Computed values

Ti6Mo3WRh2 (I4mm, tetragonal) by DFT (LDA) (remark: doubtful: it includes the strain energy of another functional's geometry) -> ΔE_mix vs. P4/mmm Ti3Mo2Rh and P4/mmm Ti3W2Rh 1.479 meV atom⁻¹